LAK on r2SCAN geometries gives a Ga atom (bonded to 3 O and 1 H; to 4 O without the defect; 1.84 Å from the defect) at an O vacancy holding one H (charge +1; as H on metal; the missing O was bonded to 2 Ga and 1 Zn; nearest metals Ga at 1.7 Å, Ga at 1.8 Å, Zn at 3.4 Å, Ga at 3.9 Å and In at 3.9 Å) in low-density amorphous InGaZnO4 (5.24 g/cm³) (remark: such values missed their lab check; a learned potential made the glass) a ⁷¹Ga quadrupolar coupling constant C_Q of 33.4 MHz.